First-principles data

1. silicon-tellurium glass (12 at.% Si and 88 at.% Te): r2SCAN+rVV10 (remark: a learned potential made the glass) harmonic heat capacity (100 K) 0.170 J/(g K), harmonic heat capacity (150 K) 0.189 J/(g K), harmonic heat capacity (200 K) 0.199 J/(g K), harmonic heat capacity (250 K) 0.204 J/(g K), harmonic heat capacity (300 K) 0.207 J/(g K), harmonic heat capacity (400 K) 0.211 J/(g K)
2. amorphous Si71P15Mg14 oxide: r2SCAN+rVV10 (remark: a learned potential made the glass) harmonic heat capacity (500 K) 0.978 J/(g K), harmonic heat capacity (600 K) 1.04 J/(g K)
3. Bi25.3Pb18.3O56.3 glass: r2SCAN+rVV10 (remark: a learned potential made the glass) harmonic heat capacity (500 K) 0.235 J/(g K), harmonic heat capacity (600 K) 0.239 J/(g K)
4. silicon-arsenic-selenium glass (37 at.% Si, 33 at.% As and 30 at.% Se): r2SCAN+rVV10 (remark: a learned potential made the glass) harmonic heat capacity (100 K) 0.227 J/(g K), harmonic heat capacity (150 K) 0.293 J/(g K), harmonic heat capacity (200 K) 0.335 J/(g K), harmonic heat capacity (250 K) 0.361 J/(g K), harmonic heat capacity (300 K) 0.377 J/(g K), harmonic heat capacity (400 K) 0.396 J/(g K)